Ca–Mn pair (neutral atoms, isolated), lowest-energy electronic state found / scalar-relativistic r2SCAN / energy of the HOMO with the atoms 1.1 Å apart -4.12 eV / energy of the HOMO with the atoms 1.2 Å apart -3.22 eV / energy of the HOMO with the atoms 1.3 Å apart -2.61 eV / energy of the HOMO with the atoms 1.4 Å apart -2.23 eV / energy of the HOMO with the atoms 1.5 Å apart -3.02 eV / energy of the HOMO with the atoms 1.6 Å apart -3.26 eV
He–Re pair (neutral atoms, isolated), lowest-energy electronic state found / scalar-relativistic r2SCAN / energy of the HOMO with the atoms 2.4 Å apart -4.60 eV / energy of the HOMO with the atoms 2.6 Å apart -4.68 eV / energy of the HOMO with the atoms 2.8 Å apart -4.75 eV / energy of the HOMO with the atoms 3 Å apart -4.80 eV / energy of the HOMO with the atoms 3.25 Å apart -4.84 eV
an isolated pair of neutral Ne and Na atoms, lowest electronic state found / scalar-relativistic r2SCAN / energy of the HOMO with the atoms 0.35 Å apart -5.64 eV / energy of the HOMO with the atoms 0.4 Å apart -5.10 eV / energy of the HOMO with the atoms 0.45 Å apart -4.73 eV / energy of the HOMO with the atoms 0.5 Å apart -4.46 eV / energy of the HOMO with the atoms 0.6 Å apart -3.73 eV / energy of the HOMO with the atoms 0.7 Å apart -3.36 eV
Br–Au pair (neutral atoms, isolated), lowest-energy electronic state found / scalar-relativistic r2SCAN / energy of the HOMO with the atoms 1.4 Å apart -6.09 eV / energy of the HOMO with the atoms 1.5 Å apart -6.09 eV / energy of the HOMO with the atoms 1.6 Å apart -6.13 eV / energy of the HOMO with the atoms 1.8 Å apart -6.30 eV / energy of the HOMO with the atoms 2 Å apart -6.49 eV / energy of the HOMO with the atoms 2.2 Å apart -6.66 eV
Li–Tc pair (neutral atoms, isolated), lowest-energy electronic state found / scalar-relativistic r2SCAN / energy of the HOMO with the atoms 1.4 Å apart -3.69 eV / energy of the HOMO with the atoms 1.5 Å apart -3.95 eV / energy of the HOMO with the atoms 1.6 Å apart -3.71 eV / energy of the HOMO with the atoms 1.8 Å apart -3.86 eV / energy of the HOMO with the atoms 2 Å apart -3.72 eV / energy of the HOMO with the atoms 2.2 Å apart -3.30 eV
an isolated pair of neutral Se and Zr atoms, lowest electronic state found / scalar-relativistic r2SCAN / energy of the HOMO with the atoms 0.3 Å apart -1.60 eV / energy of the HOMO with the atoms 0.35 Å apart -4.22 eV / energy of the HOMO with the atoms 0.4 Å apart -4.41 eV / energy of the HOMO with the atoms 0.45 Å apart -4.06 eV / energy of the HOMO with the atoms 0.5 Å apart -3.95 eV / energy of the HOMO with the atoms 0.6 Å apart -4.84 eV
Zn–Sb pair (neutral atoms, isolated), lowest-energy electronic state found / scalar-relativistic r2SCAN / energy of the HOMO with the atoms 0.7 Å apart -1.84 eV / energy of the HOMO with the atoms 0.8 Å apart -3.46 eV / energy of the HOMO with the atoms 0.9 Å apart -6.53 eV / energy of the HOMO with the atoms 1 Å apart -6.69 eV / energy of the HOMO with the atoms 1.1 Å apart -6.31 eV / energy of the HOMO with the atoms 1.2 Å apart -6.18 eV
Be–Cu pair (neutral atoms, isolated), lowest-energy electronic state found / scalar-relativistic r2SCAN / energy of the HOMO with the atoms 0.35 Å apart -5.15 eV / energy of the HOMO with the atoms 0.4 Å apart -5.09 eV / energy of the HOMO with the atoms 0.45 Å apart -5.01 eV / energy of the HOMO with the atoms 0.5 Å apart -4.91 eV / energy of the HOMO with the atoms 0.6 Å apart -4.70 eV / energy of the HOMO with the atoms 0.7 Å apart -4.11 eV
an isolated pair of neutral Sc and Sb atoms, lowest electronic state found / scalar-relativistic r2SCAN / energy of the HOMO with the atoms 2 Å apart -4.26 eV / energy of the HOMO with the atoms 2.2 Å apart -4.54 eV / energy of the HOMO with the atoms 2.4 Å apart -4.34 eV
B–W pair (neutral atoms, isolated), lowest-energy electronic state found / scalar-relativistic r2SCAN / energy of the HOMO with the atoms 1 Å apart -4.05 eV / energy of the HOMO with the atoms 1.1 Å apart -4.16 eV / energy of the HOMO with the atoms 1.2 Å apart -4.03 eV / energy of the HOMO with the atoms 1.3 Å apart -4.53 eV / energy of the HOMO with the atoms 1.4 Å apart -4.69 eV / energy of the HOMO with the atoms 1.5 Å apart -4.83 eV
an isolated pair of neutral Zn and Ag atoms, lowest electronic state found / scalar-relativistic r2SCAN / energy of the HOMO with the atoms 0.3 Å apart -2.07 eV / energy of the HOMO with the atoms 0.35 Å apart -6.11 eV / energy of the HOMO with the atoms 0.4 Å apart -5.85 eV / energy of the HOMO with the atoms 0.45 Å apart -5.36 eV / energy of the HOMO with the atoms 0.5 Å apart -5.01 eV / energy of the HOMO with the atoms 0.6 Å apart -3.82 eV
C–Pb pair (neutral atoms, isolated), lowest-energy electronic state found / scalar-relativistic r2SCAN / energy of the HOMO with the atoms 1.8 Å apart -5.28 eV / energy of the HOMO with the atoms 2 Å apart -4.85 eV
S–Hf pair (neutral atoms, isolated), lowest-energy electronic state found / scalar-relativistic r2SCAN / energy of the HOMO with the atoms 0.25 Å apart -4.83 eV / energy of the HOMO with the atoms 0.3 Å apart -5.28 eV / energy of the HOMO with the atoms 0.35 Å apart -5.40 eV / energy of the HOMO with the atoms 0.4 Å apart -4.43 eV / energy of the HOMO with the atoms 0.45 Å apart -3.96 eV / energy of the HOMO with the atoms 0.5 Å apart -4.15 eV
an isolated pair of neutral Zr and Rh atoms, lowest electronic state found / scalar-relativistic r2SCAN / energy of the HOMO with the atoms 0.7 Å apart -3.34 eV / energy of the HOMO with the atoms 0.8 Å apart -3.23 eV / energy of the HOMO with the atoms 0.9 Å apart -3.04 eV / energy of the HOMO with the atoms 1 Å apart -3.05 eV / energy of the HOMO with the atoms 1.1 Å apart -3.08 eV / energy of the HOMO with the atoms 1.2 Å apart -3.09 eV
Cl–Cr pair (neutral atoms, isolated), lowest-energy electronic state found / scalar-relativistic r2SCAN / energy of the HOMO with the atoms 1.1 Å apart -4.50 eV / energy of the HOMO with the atoms 1.2 Å apart -4.20 eV / energy of the HOMO with the atoms 1.3 Å apart -4.12 eV / energy of the HOMO with the atoms 1.4 Å apart -4.11 eV / energy of the HOMO with the atoms 1.5 Å apart -4.18 eV / energy of the HOMO with the atoms 1.6 Å apart -4.30 eV
He–Si pair (neutral atoms, isolated), lowest-energy electronic state found / scalar-relativistic r2SCAN / energy of the HOMO with the atoms 0.6 Å apart -5.81 eV / energy of the HOMO with the atoms 0.7 Å apart -5.70 eV / energy of the HOMO with the atoms 0.8 Å apart -5.61 eV / energy of the HOMO with the atoms 0.9 Å apart -5.51 eV / energy of the HOMO with the atoms 1 Å apart -5.41 eV / energy of the HOMO with the atoms 1.1 Å apart -5.29 eV